| Formula | System | Functional | Remark | Result |
|---|---|---|---|---|
| amorphous mixed oxide of indium, gallium and zinc in the atomic proportions 1:3:6 | Zn atom (bonded to 4 O; 2.99 Å from the defect) at interstitial H (charge -1; as a hydroxyl; nearest metals Zn at 2.6 Å, Zn at 2.6 Å, Zn at 2.6 Å, Ga at 2.6 Å and Zn at 2.8 Å) | r2SCAN | such values missed their lab check; a learned potential made the glass; it may ionize in a larger cell; metals trap two of the electrons, and in HSE06 such forms are almost never as stable as charge +1; includes a lasting rearrangement of the glass | ⁶⁷Zn quadrupolar coupling constant C_Q 23.2 MHz; electric-field-gradient (EFG) asymmetry η 0.50 |
| amorphous gallium-zinc oxide (1:2 Ga:Zn) | Zn atom (bonded to 4 O; 3.66 Å from the defect) at an O vacancy with one H 2.8 Å away (charge -1; as H on metal; the missing O was bonded to 3 Ga; the metals nearest to the vacant site are Ga at 1.5 Å, Ga at 1.6 Å, Ga at 2.5 Å, Zn at 3.3 Å and Zn at 3.7 Å) | HSE06 on r2SCAN geometries | such values missed their lab check; a learned potential made the glass; metals trap two of the electrons, and in HSE06 such forms are almost never as stable as charge +1 | ⁶⁷Zn quadrupolar coupling constant C_Q 26.7 MHz |
| amorphous mixed oxide of indium, gallium and zinc in the atomic proportions 2:1:3 | Zn atom (bonded to 4 O; to 5 O without the defect; 2.16 Å from the defect) at an O vacancy (charge 0; the missing O was bonded to 1 In and 3 Zn; nearest metals In at 1.4 Å, Zn at 1.9 Å, Zn at 2.0 Å, Zn at 2.2 Å and Zn at 3.2 Å) | LAK on r2SCAN geometries | such values missed their lab check; a learned potential made the glass | ⁶⁷Zn quadrupolar coupling constant C_Q -24.4 MHz |
| amorphous indium-zinc oxide (1:2 In:Zn) | Zn atom (bonded to 4 O; 3.64 Å from the defect) at an O vacancy holding two H (charge 0; as two H on metals; the missing O was bonded to 2 In and 2 Zn; nearest metals In at 2.1 Å, Zn at 2.2 Å, Zn at 2.4 Å, In at 2.8 Å and Zn at 3.0 Å) | HSE06 on r2SCAN geometries | such values missed their lab check; a learned potential made the glass; includes a lasting rearrangement of the glass; the sign means little, as η is near 1 | ⁶⁷Zn quadrupolar coupling constant C_Q -12.4 MHz |
| amorphous gallium-zinc oxide (1:5 Ga:Zn) | Zn atom (bonded to 5 O; to 4 O without the defect; 2.35 Å from the defect) at interstitial H (charge -1; as a hydroxyl; nearest metals Zn at 2.3 Å, Zn at 2.3 Å, Zn at 2.4 Å, Zn at 2.4 Å and Zn at 2.5 Å) | HSE06 on r2SCAN geometries | such values missed their lab check; a learned potential made the glass; it may ionize in a larger cell; metals trap two of the electrons, and in HSE06 such forms are almost never as stable as charge +1; includes a lasting rearrangement of the glass | ⁶⁷Zn quadrupolar coupling constant C_Q 12.4 MHz |
| amorphous indium-zinc oxide (2:1 In:Zn) | Zn atom (bonded to 4 O at 1.89 to 2.03 Å), no defects, quench #7 | r2SCAN with semicore states | such values missed their lab check; a learned potential made the glass | ⁶⁷Zn quadrupolar coupling constant C_Q -17.9 MHz |
| amorphous gallium-zinc oxide (1:1 Ga:Zn) | Zn atom (bonded to 4 O at 1.91 to 2.15 Å), no defects, quench #3 | r2SCAN with semicore states | such values missed their lab check; a learned potential made the glass | ⁶⁷Zn quadrupolar coupling constant C_Q 27.9 MHz |
| amorphous In-Ga-Zn oxide (In:Ga:Zn = 1:1:4) | Zn atom (bonded to 5 O; to 4 O without the defect; 2.53 Å from the defect) at interstitial H (charge +1; as a hydroxyl; nearest metals Zn at 2.4 Å, Zn at 2.4 Å, Zn at 2.5 Å, Zn at 2.7 Å and In at 2.7 Å) | r2SCAN | such values missed their lab check; a learned potential made the glass | ⁶⁷Zn quadrupolar coupling constant C_Q 18.6 MHz; electric-field-gradient (EFG) asymmetry η 0.79 |